A neutral P vacancy defect (site 2 of 2) in Ga<sub>5</sub>N<sub>2</sub>P<sub>2</sub>As in R3m (pure-element reservoirs, 40-atom supercell) was studied in LDA, where its formation energy equals 2.53 eV.